First-principles data

h-BN, B_N-Mg_B pair, at the measured lattice, charge +2, spin 1/2, about Cs symmetry, nucleus: B with 3 N at 1.53 to 1.62 Å, part of the defect and with the most spin by PBEsol on HSE06 geometries → isotropic component of the boron-11 hyperfine interaction 138 MHz, b(¹¹B) (A∥ = a + 2b) 25.7 MHz, N↑ − N↓ in the atom's Voronoi cell 0.387 electrons